We ran DFT-r2SCAN on orthorhombic Ca3AlSi3 (Imm2) and found that its net spin moment is 0.00 μB/atom.
When I-42d AgInSe2(101) on I-42d AgInS2(101) is calculated with r2SCAN+rVV10, the work of separation (WoS) is 1.07 J m⁻², the minimum distance across the interface d_min is 2.48 Å and the interface dipole potential is -0.279 eV.
We ran r2SCAN+rVV10 on NiB(110)/LaRhO3(001) (remark: this method failed a lab check: work of separation) and found that its work of separation (WoS) is 2.61 J m⁻².
When a Hf(0001)/baddeleyite-structured HfO2(−111) stack is calculated with r2SCAN+rVV10 with HSE06 band edges, the n-type Schottky barrier height is 1.45 eV. In experiments on Hf on HfO2, the Schottky barrier for electrons is 2.15 eV (passive film grown on the metal, in electrolyte, internal photoemission).
When hexagonal C(0001)/AlF3(0001) is calculated with r2SCAN+rVV10, the minimum distance across the interface d_min is 3.02 Å and the interface dipole potential is -0.174 eV.
When I4/mmm Cs2HgO2(001) on F-43m InP(110) is calculated with r2SCAN+rVV10, the work of separation (WoS) is 0.178 J m⁻², the minimum distance across the interface d_min is 3.76 Å and the interface dipole potential is -1.30 eV.
When ScSb(100)/HoMg(100), coincidence cell 3 is calculated with r2SCAN+rVV10, the work of separation (WoS) is 1.75 J m⁻², the minimum distance across the interface d_min is 2.99 Å and the contact potential difference V_CPD is 1.29 eV.
When Sr4As2O(001)/BaSnO3(100) is calculated with r2SCAN+rVV10, the work of separation (WoS) is 1.79 J m⁻², the minimum distance across the interface d_min is 2.52 Å and the interface dipole potential is -0.487 eV.
When a Pt(001)/tetragonal zirconia-structured HfO2(001) stack is calculated with r2SCAN+rVV10 (remark: this method failed a lab check: a work of adhesion's change between two substrates), the interfacial cleavage energy is 1.31 J m⁻², the adhesion energy Wad (capped at twice the metal's surface energy) is 1.31 J m⁻² and the θc is 118 degrees.
We ran r2SCAN+rVV10 on a Sb(0001)/Mo2C(111) stack and found that its interfacial cleavage energy is 1.89 J m⁻², its θc is 0 degrees and its interfacial distance is 1.29 Å.
We ran r2SCAN+rVV10 with HSE06 band edges on a La2TiO5(001)/InSe(0001) [P-6m2] junction and found that its valence band step from InSe to La2TiO5 is 0.510 eV and its conduction band step from InSe to La2TiO5 is 4.50 eV.
When an InGaP2(100) [zincblende (110)]/BaO2(001) junction is calculated with r2SCAN+rVV10 with HSE06 band edges, the valence band step from BaO2 to InGaP2 is 1.90 eV and the conduction band step from BaO2 to InGaP2 is -0.174 eV.
We ran r2SCAN+rVV10 with HSE06 band edges on a NiAl(110)/LaScO3(100) stack and found that its n-type Schottky barrier height is 2.28 eV.
We ran r2SCAN+rVV10 with HSE06 band edges on a ZnGeO3(0001)/SnTe(111) junction and found that its valence band step from SnTe to ZnGeO3 is -3.74 eV and its conduction band step from SnTe to ZnGeO3 is 0.468 eV.
When the Tm/AlAs(110) contact is calculated with r2SCAN with HSE06 band edges (remark: this method failed a lab check: a barrier's change between two contacts on one III–V crystal; this method failed a lab check: a barrier's change between two nitrides or other such compounds on Si or Ge; 4f levels left out), the n-type Schottky barrier height is 0.451 eV and the p-type Schottky barrier height is 1.54 eV.
We ran r2SCAN+rVV10 on RbHoO2(0001)/GaS(0001) and found that its work of separation (WoS) is 0.261 J m⁻², its minimum distance across the interface d_min is 3.64 Å and its interface dipole potential is -2.39 eV.
We ran r2SCAN+rVV10 on rhombohedral GeTe(11-20)/La2Hf2O7(110) and found that its work of separation (WoS) is 0.513 J m⁻², its minimum distance across the interface d_min is 1.84 Å and its interface dipole potential is 1.12 eV.
We ran DFT-r2SCAN on Nb3Hf on amorphous Al2O3 (remark: a learned potential made the glass) and found that its workfunction of the detached gate metal is 3.64 eV and its unrelaxed W_sep is 3.24 J m⁻².
When InP(110)/Zn2SnO4(010) [spinel (110)] is calculated with r2SCAN+rVV10, the work of separation (WoS) is 1.73 J m⁻², the minimum distance across the interface d_min is 2.13 Å and the interface dipole potential is 0.180 eV.
We ran r2SCAN+rVV10 with HSE06 band edges on a t-ZrO2(100)/rhombohedral LaAlO3(01-12) junction and found that its valence band step from LaAlO3 to ZrO2 is -1.01 eV and its conduction band step from LaAlO3 to ZrO2 is -0.564 eV.
We ran r2SCAN+rVV10 on Pt(111)/A15 W(111) and found that its work of separation (WoS) is 6.03 J m⁻², its minimum distance across the interface d_min is 2.57 Å and its contact potential difference V_CPD is 1.39 eV.
We ran r2SCAN+rVV10 on YPt3(100)/cubic TaN(100) and found that its work of separation (WoS) is 3.32 J m⁻², its minimum distance across the interface d_min is 2.42 Å and its contact potential difference V_CPD is 2.20 eV.
We ran r2SCAN+rVV10 with HSE06 band edges on Fm-3m LiCl(100) on Pbam Pb3O4(100) and found that its valence band step from Pb3O4 to LiCl is -1.32 eV and its conduction band step from Pb3O4 to LiCl is 4.83 eV.
We ran DFT-r2SCAN on orthorhombic Mn4FeCo3 (Immm) and found that its largest atom-resolved magnetic moment is 3.27 μB, its Js is 0.00 T, its absolute value of the spin polarization at EF is 0.00 % and its energetic preference for ferromagnetism over the lowest-lying alternative ordering is -126 meV per magnetic atom.